DFT results

At the CCSD(T) at the basis limit level, the SnHCl + H3Sn–NH2 insertion reaction shows a prereactive complex binding energy of 105.58 kJ mol⁻¹, a barrier to insertion of -12.83 kJ mol⁻¹ and a ΔE_rxn of -103.14 kJ mol⁻¹.
At the r2SCAN (CP2K, relaxed) level, gallium diffusion via Si⁰-Si³⁺-O in Si(110)/SiO2 interface model E (entry 2, d(Si-Si) = 2.30 Å, ∠Si-O-Si = 121°) with a net charge of +1 shows a ΔEf referenced to the atom in the Si crystal and the host at the same charge q of -0.18 eV and a migration barrier of 0.152 eV.
According to PET-MAD (a learned potential, grain ang: 18, relaxed ang: 12), a Σ13(510) grain boundary in W with B in hole 1 and Si for its roomy atom has an energy of segregation per defect of -1.64 eV and a GB excess volume of 1.03 angstrom.
At the a tunnelling model on HSE06 + spin-orbit coupling level, As for Ge in the film (site 5, with 5 Ti, 1 Ge and 1 Si as neighbours) at a contact of amorphous Ti0.33(Si,Ge)0.67 on Si0.5Ge0.5, sample 2 shows a log10 of the specific contact resistance in Ω cm² of -8.47.
At the r2SCAN (VASP, relaxed, spin orbit: False) level, Sb replacing Ge in layer 1 at an amorphous Ti0.62(Si,Ge)0.38 contact to Si0.5Ge0.5 (sample 2, site 2, nearest neighbours: 1 Ti, 1 Ge, 2 Si) shows a segregation energy E_seg from the bulk of -1.11 eV, an electron barrier height shift of -0.295 eV and a dopant-induced volume change ΔV of 16.7 Å3.
At the RPA (VASP) level, O/Be(0001) shows an adsorption energy of oxygen at a coverage of 1/4 ML of -4.02 eV, a differential O chemisorption energy (1/4 → 1/2 ML) of -3.65 eV and an adsorption energy of oxygen on increasing the coverage from 1/2 to 1 ML of -1.39 eV.
According to HSE06 + spin-orbit coupling, B for Si in the film (site 2, with 4 Ti and 2 Si as neighbours) at a contact of amorphous Ti0.50Si0.50 on Si, sample 14 has a segregation energy E_seg from the bulk of -1.27 eV and an electron barrier height shift of 0.000182 eV.
At the PET-MAD (a learned potential, unrelaxed) level, the Sn impurity occupying Si site 7 in the amorphous Ti0.62Si0.38 contact film on Si (sample 4, neighbouring atoms: 7 Ti and 2 Si) shows a segregation energy E_seg from the bulk of 1.07 eV.
According to the mean of r2SCAN and BEEF-vdW, O-covered Ni(111) under a strain of +2% has an adsorption energy of oxygen at a coverage of 1/4 ML of -2.47 eV, a differential O chemisorption energy (1/4 → 1/2 ML) of -1.58 eV, an adsorption energy of oxygen on increasing the coverage from 1/2 to 1 ML of -0.111 eV, a change in surface work function upon adsorption of 1/4 ML of 0.90 eV, a perpendicular O vibrational frequency at 1/4 ML of 481 1/cm and a surface–subsurface layer swap energy with adsorbed O of 0.00 eV atom⁻¹.
According to PET-MAD (a learned potential), a Σ3(111) grain boundary in Rh with P in hole 1 has an energy of segregation per defect of -0.35 eV, a grain boundary energy of -0.848 J m-2 and a GB excess volume of 1.57 angstrom.
According to r2SCAN (VASP, on a learned potential's structure, mesh ang: 32), a Σ19(116) Ir grain boundary in its second form containing a compressed-site monovacancy has an energy of segregation per defect of -1.22 eV and a grain boundary energy of 2.05 J m-2.
According to r2SCAN, a Σ = 9 (114) grain boundary in Mo with solute O in interstitial void 2 has an energy of segregation per defect of -1.89 eV, a grain boundary energy of 0.675 J m-2, a GB excess volume of 0.488 angstrom and a specific grain boundary resistance of 0.964 fΩ m².